Relaxed structures from a DFT study of Co substituting for Ru at the coincidence interface of RuAl(110) with Si-terminated 3C-SiC(111)

They can include metastable forms and reference structures, such as a clean host or a free molecule. Learned potentials proposed many of the starting structures, and made any amorphous part.

A slab (Al78C80CoRu77Si80, net moment 22.3 μB), relaxed in r2SCAN with the first 66 atoms held:
316
Lattice="-8.9482 8.4365 0 -5.9655 -12.6547 0 0 0 33.66" pbc="T T F"
Si -3.815 -3.89 14.043
Si -0.074 -0.059 14.044
Si -10.504 2.497 14.022
Si -5.266 -9.76 14.102
Si -7.515 -7.658 14.121
Si -4.512 -6.818 14.068
Si -9.772 -5.571 14.098
Si -6.78 -4.674 14.054
Si -11.979 -3.455 14.092
Si -9.026 -2.583 14.074
Si -6.049 -1.75 14.074
Si -3.044 -0.958 14.117
Si -11.249 -0.465 14.066
Si -8.294 0.38 14.081
Si -5.274 1.254 14.079
Si -2.323 2.077 14.072
Si -7.533 3.328 14.097
Si -4.564 4.195 14.066
Si -9.776 5.386 14.07
Si -6.815 6.277 14.053
C -4.012 -8.504 14.644
C -8.513 -4.281 14.636
C -10.742 -2.168 14.622
C -6.299 4.602 14.642
C -7.003 -9.369 14.675
C -9.242 -7.257 14.709
C -3.278 -5.556 14.661
C -11.516 -5.171 14.701
C -5.529 -3.414 14.696
C -2.553 -2.675 14.686
C -7.768 -1.312 14.749
C -4.812 -0.457 14.726
C -10.011 0.809 14.672
C -7.011 1.589 14.706
C -4.04 2.533 14.726
C -9.258 3.713 14.658
C -8.579 6.693 14.696
C -6.235 -6.356 14.803
C -13.73 -3.068 14.751
C -1.851 0.372 14.762
Ru -6.372 -0.106 16.366
Ru -6.388 -4.475 16.504
Ru -9.369 -4.341 16.546
Ru -3.488 -0.151 16.487
Ru -0.463 -0.214 16.475
Ru -9.481 -8.559 16.567
Ru -6.478 -8.618 16.611
Ru -12.351 -4.352 16.628
Ru -3.326 -4.41 16.563
Ru -9.439 -0.077 16.608
Al -11.008 1.851 16.601
Al -7.975 -6.51 16.725
Al -10.937 -6.439 16.668
Al -4.968 -2.362 16.663
Al -13.923 -2.303 16.742
Al -2.024 -2.256 16.685
Al -10.909 -2.214 16.676
Al -7.884 -2.237 16.699
Ru -12.575 -0.149 16.739
Al -7.847 1.945 16.654
Al -4.851 2.02 16.721
Ru -6.439 4.141 16.685
Al -7.944 6.161 16.658
Al -7.885 -10.7 16.758
Al -4.991 -6.472 16.762
Ru -9.382 3.953 16.754
Si -5.339 -9.698 6.505
Si -7.563 -7.614 6.516
Si -4.584 -6.766 6.507
Si -9.772 -5.516 6.517
Si -6.808 -4.664 6.516
Si -3.834 -3.817 6.505
Si -9.021 -2.558 6.513
Si -6.063 -1.708 6.511
Si -3.092 -0.867 6.513
Si -11.297 -0.418 6.505
Si -0.132 -0.043 6.512
Si -8.303 0.399 6.507
Si -5.321 1.244 6.513
Si -2.345 2.087 6.515
Si -10.546 2.509 6.501
Si -7.563 3.347 6.508
Si -4.578 4.192 6.516
Si -9.808 5.454 6.508
Si -6.838 6.282 6.512
Si -12.038 -3.396 6.848
C -7.061 -9.309 7.135
C -4.078 -8.465 7.126
C -9.296 -7.202 7.139
C -6.314 -6.358 7.133
C -3.33 -5.513 7.117
C -11.532 -5.099 7.099
C -8.545 -4.248 7.138
C -5.564 -3.402 7.128
C -13.779 -2.98 7.09
C -2.586 -2.559 7.127
C -10.779 -2.133 7.093
C -7.797 -1.292 7.132
C -4.819 -0.448 7.133
C -1.842 0.394 7.137
C -10.039 0.814 7.122
C -7.056 1.657 7.125
C -4.073 2.503 7.138
C -9.296 3.764 7.121
C -6.313 4.609 7.13
C -8.556 6.716 7.133
Si -7.054 -9.308 9.035
Si -4.073 -8.467 9.031
Si -9.286 -7.206 9.04
Si -6.306 -6.364 9.034
Si -3.326 -5.519 9.017
Si -8.535 -4.254 9.043
Si -5.557 -3.409 9.027
Si -2.583 -2.568 9.027
Si -7.787 -1.298 9.031
Si -4.814 -0.454 9.033
Si -1.84 0.385 9.037
Si -10.036 0.813 9.023
Si -7.051 1.653 9.026
Si -4.067 2.498 9.039
Si -9.293 3.756 9.022
Si -6.313 4.6 9.03
Si -8.556 6.705 9.037
Si -11.527 -5.102 9.064
Si -13.775 -2.983 9.058
Si -10.773 -2.138 9.061
C -6.554 -11.006 9.648
C -11.027 -6.79 9.648
C -5.057 -5.105 9.64
C -13.269 -4.681 9.646
C -2.077 -4.261 9.637
C -12.514 -1.731 9.645
C -9.524 -0.883 9.638
C -11.771 1.224 9.636
C -8.784 2.065 9.641
C -5.802 2.912 9.648
C -8.044 5.014 9.648
C -8.781 -8.896 9.663
C -5.802 -8.059 9.659
C -8.041 -5.947 9.661
C -10.275 -3.838 9.659
C -7.288 -2.992 9.653
C -4.312 -2.146 9.653
C -1.337 -1.307 9.658
C -6.544 -0.036 9.657
C -3.565 0.803 9.663
Si -5.049 -5.112 11.534
Si -2.075 -4.268 11.533
Si -9.524 -0.886 11.546
Si -11.764 1.212 11.536
Si -8.777 2.057 11.541
Si -5.797 2.916 11.547
Si -6.544 -11.004 11.556
Si -8.778 -8.89 11.566
Si -5.79 -8.066 11.566
Si -11.028 -6.793 11.555
Si -8.032 -5.955 11.563
Si -13.264 -4.684 11.552
Si -10.27 -3.843 11.575
Si -7.284 -2.996 11.551
Si -4.31 -2.155 11.552
Si -12.502 -1.735 11.56
Si -1.335 -1.32 11.558
Si -6.542 -0.034 11.559
Si -3.561 0.801 11.564
Si -8.044 5.001 11.55
C -3.81 -3.849 12.146
C -11.251 -0.473 12.144
C -10.515 2.471 12.134
C -5.283 -9.77 12.176
C -7.514 -7.635 12.196
C -4.548 -6.798 12.164
C -9.773 -5.544 12.182
C -6.776 -4.696 12.16
C -12.014 -3.437 12.172
C -9.008 -2.576 12.165
C -6.039 -1.73 12.176
C -3.068 -0.897 12.2
C -0.092 -0.046 12.161
C -8.276 0.367 12.166
C -5.286 1.23 12.178
C -2.311 2.06 12.175
C -7.527 3.307 12.17
C -4.55 4.177 12.154
C -9.775 5.424 12.16
C -6.808 6.278 12.154
Ru -6.447 -10.723 18.744
Al -7.958 -8.584 18.705
Ru -12.399 -6.478 18.74
Ru -3.459 -6.509 18.741
Ru -9.443 -6.445 18.729
Al -13.894 -4.378 18.742
Al -7.914 -4.36 18.678
Al -4.936 -4.38 18.677
Ru -9.408 -2.261 18.696
Ru -6.423 -2.257 18.672
Ru -12.409 -2.235 18.724
Ru -3.476 -2.239 18.696
Al -10.872 -0.157 18.746
Al -4.964 -0.154 18.697
Al -1.943 -0.174 18.727
Al -7.913 -0.147 18.704
Ru -3.438 1.927 18.742
Ru -9.437 1.998 18.668
Ru -6.419 1.952 18.694
Al -4.902 4.068 18.749
Ru -9.421 6.147 18.678
Al -5.021 -8.596 18.826
Ru -6.462 -6.478 18.764
Al -10.941 -4.346 18.761
Al -10.987 4.076 18.791
Al -7.885 4.071 18.832
Ru -9.411 -8.589 20.841
Al -7.943 -6.468 20.844
Ru -9.417 -4.359 20.835
Ru -6.438 -4.36 20.811
Ru -3.487 -4.372 20.84
Al -13.897 -2.262 20.848
Al -10.908 -2.255 20.83
Al -7.924 -2.253 20.816
Al -4.956 -2.253 20.826
Al -1.977 -2.268 20.812
Ru -3.46 -0.16 20.833
Ru -0.47 -0.168 20.835
Ru -9.411 -0.141 20.825
Ru -6.44 -0.148 20.817
Al -10.907 1.961 20.833
Al -7.934 1.964 20.815
Al -4.948 1.953 20.841
Ru -9.431 4.067 20.85
Al -7.922 6.165 20.842
Al -7.93 -10.717 20.86
Ru -6.474 -8.597 20.868
Al -10.922 -6.474 20.856
Al -4.955 -6.488 20.856
Ru -12.411 -4.37 20.853
Ru -12.4 -0.149 20.858
Ru -6.417 4.06 20.859
Ru -9.408 -6.476 22.946
Al -7.924 -4.364 22.937
Al -4.962 -4.373 22.948
Ru -9.422 -2.257 22.949
Ru -6.441 -2.258 22.948
Al -4.952 -0.153 22.938
Al -1.973 -0.151 22.942
Al -10.906 -0.15 22.942
Al -7.929 -0.15 22.936
Al -10.925 4.059 22.942
Ru -9.446 6.171 22.933
Ru -6.434 -10.703 22.963
Al -7.938 -8.595 22.97
Al -4.954 -8.589 22.951
Ru -12.406 -6.479 22.981
Ru -6.447 -6.48 22.964
Ru -3.458 -6.48 22.958
Al -13.899 -4.378 22.959
Al -10.911 -4.371 22.953
Ru -12.403 -2.262 22.956
Ru -3.461 -2.265 22.952
Ru -9.417 1.957 22.952
Ru -6.443 1.956 22.953
Ru -3.466 1.955 22.958
Al -7.927 4.07 22.952
Al -4.943 4.071 22.964
Al -10.837 -6.476 25.023
Ru -9.412 -4.357 25.039
Ru -6.441 -4.37 25.044
Ru -3.46 -4.37 25.04
Ru -12.406 -0.155 25.041
Ru -9.422 -0.153 25.04
Ru -3.464 -0.153 25.041
Ru -6.441 -0.149 25.037
Ru -0.485 -0.143 25.041
Ru -9.432 4.054 25.038
Al -8.013 6.176 25.016
Al -7.934 -10.698 25.058
Ru -9.421 -8.599 25.052
Ru -6.437 -8.592 25.053
Al -7.937 -6.48 25.076
Al -4.952 -6.48 25.063
Ru -12.404 -4.41 25.094
Al -13.893 -2.269 25.067
Al -10.916 -2.267 25.062
Al -7.926 -2.256 25.055
Al -4.952 -2.262 25.057
Al -1.966 -2.261 25.066
Al -10.918 1.952 25.056
Al -7.926 1.963 25.062
Al -4.957 1.963 25.063
Ru -6.444 4.11 25.097
Co -12.409 -6.481 26.99
Al -7.933 -8.58 27.137
Al -4.947 -8.592 27.133
Al -13.932 -4.363 27.133
Al -10.878 -4.358 27.131
Al -7.931 -4.371 27.132
Al -4.948 -4.372 27.126
Al -10.919 -0.16 27.126
Al -1.969 -0.159 27.128
Al -7.926 -0.148 27.125
Al -4.952 -0.149 27.127
Ru -9.431 1.95 27.15
Al -10.918 4.067 27.125
Al -7.973 4.053 27.131
Al -4.919 4.059 27.14
Ru -6.449 -10.694 27.157
Ru -9.446 -6.477 27.167
Ru -6.436 -6.477 27.16
Ru -3.456 -6.483 27.151
Ru -12.407 -2.266 27.157
Ru -9.414 -2.255 27.153
Ru -6.44 -2.26 27.152
Ru -3.464 -2.262 27.152
Ru -6.441 1.958 27.156
Ru -3.451 1.955 27.156
Ru -9.406 6.175 27.159

A slab (Al78C80CoRu77Si80, net moment 23 μB), relaxed in r2SCAN with the first 66 atoms held:
316
Lattice="-8.9482 8.4365 0 -5.9655 -12.6547 0 0 0 33.66" pbc="T T F"
Si -3.815 -3.89 14.043
Si -0.074 -0.059 14.044
Si -10.504 2.497 14.022
Si -5.266 -9.76 14.102
Si -7.515 -7.658 14.121
Si -4.512 -6.818 14.068
Si -9.772 -5.571 14.098
Si -6.78 -4.674 14.054
Si -11.979 -3.455 14.092
Si -9.026 -2.583 14.074
Si -6.049 -1.75 14.074
Si -3.044 -0.958 14.117
Si -11.249 -0.465 14.066
Si -8.294 0.38 14.081
Si -5.274 1.254 14.079
Si -2.323 2.077 14.072
Si -7.533 3.328 14.097
Si -4.564 4.195 14.066
Si -9.776 5.386 14.07
Si -6.815 6.277 14.053
C -4.012 -8.504 14.644
C -8.513 -4.281 14.636
C -10.742 -2.168 14.622
C -6.299 4.602 14.642
C -7.003 -9.369 14.675
C -9.242 -7.257 14.709
C -3.278 -5.556 14.661
C -11.516 -5.171 14.701
C -5.529 -3.414 14.696
C -2.553 -2.675 14.686
C -7.768 -1.312 14.749
C -4.812 -0.457 14.726
C -10.011 0.809 14.672
C -7.011 1.589 14.706
C -4.04 2.533 14.726
C -9.258 3.713 14.658
C -8.579 6.693 14.696
C -6.235 -6.356 14.803
C -13.73 -3.068 14.751
C -1.851 0.372 14.762
Ru -6.372 -0.106 16.366
Ru -6.388 -4.475 16.504
Ru -9.369 -4.341 16.546
Ru -3.488 -0.151 16.487
Ru -0.463 -0.214 16.475
Ru -9.481 -8.559 16.567
Ru -6.478 -8.618 16.611
Ru -12.351 -4.352 16.628
Ru -3.326 -4.41 16.563
Ru -9.439 -0.077 16.608
Al -11.008 1.851 16.601
Al -7.975 -6.51 16.725
Al -10.937 -6.439 16.668
Al -4.968 -2.362 16.663
Al -13.923 -2.303 16.742
Al -2.024 -2.256 16.685
Al -10.909 -2.214 16.676
Al -7.884 -2.237 16.699
Ru -12.575 -0.149 16.739
Al -7.847 1.945 16.654
Al -4.851 2.02 16.721
Ru -6.439 4.141 16.685
Al -7.944 6.161 16.658
Al -7.885 -10.7 16.758
Al -4.991 -6.472 16.762
Ru -9.382 3.953 16.754
Si -5.339 -9.698 6.505
Si -7.563 -7.614 6.515
Si -4.584 -6.766 6.507
Si -9.772 -5.515 6.517
Si -6.808 -4.664 6.516
Si -3.834 -3.817 6.506
Si -9.021 -2.558 6.513
Si -6.063 -1.708 6.511
Si -3.092 -0.867 6.513
Si -11.297 -0.418 6.504
Si -0.132 -0.043 6.511
Si -8.303 0.399 6.507
Si -5.321 1.244 6.514
Si -2.345 2.087 6.516
Si -10.546 2.509 6.502
Si -7.563 3.347 6.508
Si -4.578 4.192 6.516
Si -9.808 5.454 6.508
Si -6.838 6.282 6.512
Si -12.039 -3.396 6.847
C -7.061 -9.309 7.135
C -4.078 -8.465 7.125
C -9.296 -7.202 7.139
C -6.314 -6.358 7.133
C -3.33 -5.513 7.117
C -11.532 -5.1 7.099
C -8.546 -4.248 7.138
C -5.564 -3.402 7.128
C -13.779 -2.98 7.09
C -2.586 -2.559 7.127
C -10.78 -2.133 7.092
C -7.798 -1.292 7.132
C -4.819 -0.448 7.133
C -1.842 0.394 7.137
C -10.039 0.814 7.122
C -7.056 1.657 7.125
C -4.073 2.503 7.138
C -9.296 3.764 7.121
C -6.312 4.609 7.13
C -8.556 6.716 7.133
Si -7.054 -9.308 9.035
Si -4.073 -8.467 9.031
Si -9.286 -7.206 9.04
Si -6.306 -6.364 9.034
Si -3.326 -5.519 9.017
Si -8.535 -4.254 9.042
Si -5.557 -3.409 9.027
Si -2.584 -2.568 9.027
Si -7.787 -1.298 9.031
Si -4.814 -0.454 9.033
Si -1.84 0.385 9.037
Si -10.036 0.813 9.023
Si -7.051 1.653 9.026
Si -4.067 2.498 9.039
Si -9.293 3.756 9.022
Si -6.313 4.6 9.03
Si -8.556 6.705 9.037
Si -11.527 -5.102 9.063
Si -13.775 -2.983 9.057
Si -10.773 -2.138 9.061
C -6.554 -11.006 9.648
C -11.027 -6.79 9.648
C -5.057 -5.104 9.64
C -13.269 -4.681 9.646
C -2.077 -4.261 9.637
C -12.514 -1.731 9.645
C -9.525 -0.883 9.638
C -11.771 1.224 9.636
C -8.784 2.065 9.641
C -5.802 2.912 9.648
C -8.044 5.014 9.648
C -8.781 -8.896 9.663
C -5.802 -8.059 9.658
C -8.041 -5.947 9.661
C -10.275 -3.838 9.659
C -7.288 -2.992 9.653
C -4.313 -2.146 9.653
C -1.337 -1.307 9.658
C -6.545 -0.036 9.657
C -3.565 0.803 9.663
Si -5.049 -5.112 11.534
Si -2.075 -4.268 11.533
Si -9.524 -0.886 11.546
Si -11.764 1.212 11.536
Si -8.777 2.057 11.541
Si -5.798 2.916 11.547
Si -6.544 -11.003 11.555
Si -8.778 -8.89 11.566
Si -5.79 -8.066 11.566
Si -11.028 -6.793 11.555
Si -8.032 -5.955 11.563
Si -13.264 -4.684 11.552
Si -10.27 -3.843 11.574
Si -7.284 -2.996 11.551
Si -4.31 -2.155 11.552
Si -12.502 -1.735 11.56
Si -1.335 -1.32 11.558
Si -6.543 -0.034 11.559
Si -3.561 0.801 11.564
Si -8.044 5.002 11.55
C -3.81 -3.849 12.146
C -11.251 -0.473 12.144
C -10.515 2.471 12.134
C -5.283 -9.769 12.176
C -7.514 -7.635 12.196
C -4.548 -6.798 12.164
C -9.773 -5.544 12.182
C -6.777 -4.695 12.16
C -12.014 -3.436 12.172
C -9.008 -2.576 12.165
C -6.039 -1.73 12.176
C -3.068 -0.897 12.2
C -0.092 -0.046 12.161
C -8.276 0.367 12.166
C -5.286 1.23 12.178
C -2.311 2.06 12.175
C -7.527 3.307 12.17
C -4.55 4.178 12.154
C -9.775 5.424 12.16
C -6.808 6.278 12.154
Ru -6.447 -10.723 18.743
Al -7.956 -8.584 18.706
Ru -12.398 -6.477 18.741
Ru -3.459 -6.506 18.741
Ru -9.441 -6.445 18.729
Al -13.896 -4.378 18.742
Al -7.913 -4.36 18.678
Al -4.937 -4.379 18.679
Ru -9.409 -2.261 18.696
Ru -6.423 -2.258 18.671
Ru -12.41 -2.235 18.727
Ru -3.475 -2.238 18.697
Al -10.872 -0.156 18.744
Al -4.963 -0.154 18.696
Al -1.943 -0.173 18.729
Al -7.914 -0.147 18.703
Ru -3.437 1.927 18.743
Ru -9.437 2 18.668
Ru -6.419 1.953 18.695
Al -4.901 4.068 18.748
Ru -9.422 6.148 18.677
Al -5.023 -8.594 18.826
Ru -6.464 -6.478 18.764
Al -10.94 -4.346 18.759
Al -10.988 4.078 18.791
Al -7.885 4.072 18.831
Ru -9.409 -8.59 20.84
Ru -9.416 -4.357 20.834
Ru -6.44 -4.359 20.812
Ru -3.486 -4.369 20.842
Al -13.902 -2.26 20.848
Al -10.909 -2.254 20.831
Al -7.923 -2.253 20.815
Al -4.957 -2.255 20.824
Al -1.97 -2.267 20.82
Ru -3.459 -0.161 20.834
Ru -0.471 -0.168 20.833
Ru -9.412 -0.14 20.825
Ru -6.439 -0.148 20.814
Al -10.909 1.961 20.833
Al -7.936 1.963 20.814
Al -4.942 1.952 20.843
Ru -9.432 4.065 20.849
Al -7.931 6.165 20.833
Al -7.927 -10.716 20.859
Ru -6.474 -8.595 20.871
Al -10.911 -6.474 20.851
Al -7.947 -6.469 20.853
Al -4.958 -6.486 20.855
Ru -12.411 -4.373 20.852
Ru -12.402 -0.147 20.854
Ru -6.416 4.06 20.86
Al -10.908 -4.366 22.946
Al -7.925 -4.369 22.939
Al -4.964 -4.375 22.947
Ru -9.418 -2.258 22.946
Ru -6.442 -2.258 22.945
Ru -3.461 -2.264 22.948
Al -10.91 -0.15 22.942
Al -4.95 -0.151 22.939
Al -1.967 -0.153 22.943
Al -7.927 -0.149 22.936
Ru -9.421 1.958 22.949
Ru -6.44 1.958 22.949
Al -10.923 4.062 22.944
Al -7.931 4.067 22.945
Ru -9.428 6.172 22.948
Ru -6.439 -10.689 22.972
Al -7.934 -8.59 22.977
Al -4.961 -8.588 22.956
Ru -12.408 -6.477 22.959
Ru -9.421 -6.476 22.963
Ru -6.447 -6.492 22.968
Ru -3.462 -6.481 22.957
Al -13.904 -4.371 22.952
Ru -12.409 -2.259 22.954
Ru -3.454 1.957 22.96
Al -4.936 4.069 22.958
Ru -9.406 -8.587 25.05
Co -6.44 -8.589 25.04
Ru -12.406 -4.367 25.042
Ru -9.419 -4.371 25.042
Ru -6.442 -4.38 25.044
Ru -3.46 -4.373 25.04
Ru -12.426 -0.152 25.036
Ru -9.42 -0.155 25.036
Ru -6.44 -0.152 25.04
Ru -3.459 -0.151 25.041
Ru -0.479 -0.142 25.045
Ru -9.425 4.065 25.042
Ru -6.445 4.07 25.043
Al -7.923 -10.681 25.058
Al -10.914 -6.479 25.061
Al -7.922 -6.494 25.059
Al -4.963 -6.495 25.053
Al -10.912 -2.26 25.051
Al -7.926 -2.264 25.052
Al -4.953 -2.264 25.051
Al -1.968 -2.259 25.052
Al -13.908 -2.246 25.057
Al -10.915 1.953 25.052
Al -7.931 1.957 25.052
Al -4.95 1.961 25.055
Al -7.94 6.18 25.057
Ru -6.441 -10.67 27.132
Al -7.918 -8.587 27.103
Al -4.961 -8.59 27.096
Ru -9.423 -6.482 27.148
Ru -6.438 -6.505 27.131
Ru -3.459 -6.486 27.139
Al -13.903 -4.363 27.125
Al -10.914 -4.371 27.127
Al -7.927 -4.379 27.129
Al -4.952 -4.378 27.125
Ru -12.406 -2.259 27.14
Ru -9.417 -2.265 27.148
Ru -3.461 -2.26 27.145
Al -10.914 -0.155 27.116
Al -7.933 -0.154 27.123
Al -4.948 -0.147 27.127
Al -1.966 -0.144 27.127
Ru -9.423 1.958 27.146
Ru -6.445 1.955 27.15
Ru -3.457 1.963 27.146
Al -10.92 4.064 27.125
Al -7.935 4.067 27.125
Al -4.953 4.068 27.127
Ru -12.414 -6.477 27.151
Ru -6.438 -2.26 27.152
Ru -9.429 6.175 27.152
